Simulation summary

* orthorhombic ordered Mg0.75Zn0.25O (Imm2), V(Zn)⁰, 32-atom simulation cell: TPSS net spin moment of the cell 2 μB, largest spin moment on one atom 0.262 μB
* β-silver aluminate, Ru(Ag), 1-in-8 replacement: GAM (remark: doubtful: the moment doesn't fit the electron count, so bands are partly filled on this k-mesh) net spin moment of the cell 3.153 μB, largest spin moment on one atom 2.699 μB
* cubic InAgFr2Cl6 (Fm-3m), Zn(In), 1-in-4 replacement: r2SCAN (remark: doubtful) net spin moment of the cell 0.250 μB, largest spin moment on one atom 0.033 μB
* orthorhombic CoGeTe (Pbca), V(Co)⁰, 24-atom simulation cell: HSE06 (remark: doubtful) net spin moment of the cell 0.000 μB, largest spin moment on one atom 0.043 μB
* orthorhombic ordered W0.5Mo0.5S0.5Se1.5 (Pmm2), P(S), 1-in-8 replacement: PBEsol (remark: doubtful) net spin moment of the cell 0.242 μB, largest spin moment on one atom 0.074 μB
* orthorhombic KH2CoPO5 (Pmn21), V(H)⁰, 40-atom simulation cell: r2SCAN+rVV10 net spin moment of the cell 13 μB, largest spin moment on one atom 2.898 μB
* rhombohedral ordered Mg0.5Cd0.5Te (R3m), Ag(Mg) (site 1 of 2), 1-in-8 replacement: PBEsol (remark: doubtful) net spin moment of the cell 0.455 μB, largest spin moment on one atom 0.055 μB
* cubic calcium metasilicate perovskite, Lu(Ca), 1-in-8 replacement: r2SCAN+D3(BJ) (remark: doubtful) net spin moment of the cell 0.000 μB, largest spin moment on one atom 0.000 μB
* trigonal Mn2TiO6 (P-31m), V(O)⁰, 27-atom simulation cell: r2SCAN (remark: not the ground state) net spin moment of the cell 20 μB, largest spin moment on one atom 3.238 μB
* trigonal Rb2FrBr3 (P-3m1), V(Br)⁰ (next to 3 Fr and 3 Rb), 24-atom simulation cell: PBEsol (remark: doubtful: the moment doesn't fit the electron count, so bands are partly filled on this k-mesh) net spin moment of the cell 0.897 μB, largest spin moment on one atom 0.015 μB
* rhombohedral VBaS2O8 (R-3), v(O)⁰ (3-fold site), 36-atom simulation cell: r2SCAN net spin moment of the cell 9 μB, largest spin moment on one atom 2.429 μB
* monoclinic MnCaSi2O6 (C2/c), Ga(Si), 1-in-8 replacement: r2SCAN (remark: not the ground state) net spin moment of the cell 19 μB, largest spin moment on one atom 4.344 μB
* cubic HfV2O7 (hafnium pyrovanadate) (Pa-3), Sb(Hf), 1-in-4 replacement: rev-vdW-DF2 (remark: doubtful) net spin moment of the cell 0.006 μB, largest spin moment on one atom 0.001 μB
* monoclinic InNa3Sb2 (P21/c), Sn(Sb) (site 3 of 4), 1-in-16 replacement: r2SCAN+rVV10 net spin moment of the cell 1 μB, largest spin moment on one atom 0.261 μB
* Cs3MoO3F3 (R3), Ta substituting for Mo, 1 in 4: PBEsol net spin moment of the cell 1 μB, largest spin moment on one atom 0.306 μB
* cubic AgBC4N4 (silver tetracyanoborate) (P-43m), Ru(Ag), 1-in-4 replacement: r2SCAN net spin moment of the cell 3 μB
* rhombohedral Ni2ScAsO6 (R3), Cd(Sc), 1-in-4 replacement: PBEsol net spin moment of the cell 1 μB, largest spin moment on one atom 1.412 μB
* sinoite (disilicon dinitride oxide), Mn(Si), 1-in-16 replacement: BLYP net spin moment of the cell 3 μB, largest spin moment on one atom 2.555 μB
* TiHf2S5Se, Sb(Hf) (next to 6 S) in a sheet, 16.7% Sb doping: r2SCAN (remark: doubtful) net spin moment of the cell 0.500 μB, largest spin moment on one atom 0.067 μB
* tetragonal IrCs2ClBr5 (I4mm), Fe(Ir), 1-in-4 replacement: HSE06 (remark: doubtful) net spin moment of the cell 5.701 μB, largest spin moment on one atom 3.940 μB
* paraelectric barium aluminate, Br(O) (5-fold site), 12.5% Br doping: PBEsol net spin moment of the cell 1 μB, largest spin moment on one atom 0.069 μB
* cubic InNiZrLi (F-43m), Ni(In)⁰, 32-atom simulation cell: TASK net spin moment of the cell 3 μB, largest spin moment on one atom 1.132 μB
* AlNbO4 (F-43m), neutral Al-on-Nb antisite, 24-atom cell: LDA net spin moment of the cell 2 μB, largest spin moment on one atom 0.250 μB
* cubic InLiFr2Cl6 (Fm-3m), Zn(In), 1-in-4 replacement: r2SCAN+D4 net spin moment of the cell 1 μB, largest spin moment on one atom 0.116 μB
* monoclinic N2H3I3 (P21/m), Ge(N) (4-fold site), 1-in-8 replacement: r2SCAN+D3(BJ) net spin moment of the cell 1 μB, largest spin moment on one atom 0.290 μB
* Cu2CdSnTe4 (I-42m), Ir substituting for Cd, 1 in 4: r2SCAN+D3(BJ) (remark: doubtful) net spin moment of the cell 0.500 μB, largest spin moment on one atom 0.181 μB
* pyroxene MnNaGe2O6, N(O) (4-fold site), 4.17% N doping: r2SCAN+rVV10 net spin moment of the cell 15 μB, largest spin moment on one atom 3.482 μB
* trigonal ordered Hf0.5Zr0.5SSe (P3m1), I(Se) (site 4 of 4), 1-in-16 replacement: v2-sregTM (remark: doubtful: the moment doesn't fit the electron count, so bands are partly filled on this k-mesh) net spin moment of the cell 0.699 μB, largest spin moment on one atom 0.052 μB
* LiLa2SbO6 (P21/c), neutral H interstitial, 40-atom cell: r2SCAN+rVV10 net spin moment of the cell 1 μB, largest spin moment on one atom 0.166 μB
* ZnB2C8N8 (zinc tetracyanoborate), V(C)⁰ (site 1 of 2) in a sheet, 19-atom simulation cell: PBEsol net spin moment of the cell 2 μB
* monoclinic Cs2CO3 (cesium carbonate) (P21/c), P(O) (site 1 of 3), 1-in-12 replacement: PBEsol net spin moment of the cell 1 μB, largest spin moment on one atom 0.239 μB
* ReO3-type tungsten trioxide, Re(W), 11.1% Re doping: LDA (remark: doubtful) net spin moment of the cell 0.004 μB, largest spin moment on one atom 0.000 μB